Calculated properties

## triclinic C₁₃H₁₀BrN₅O₈ (P1)
r2SCAN+rVV10 results
average electron effective mass: 3.60 m_0

## Cs2CuAuCl6 (I4/mmm)
r2SCAN+rVV10 results
average electron effective mass: 0.33 m_0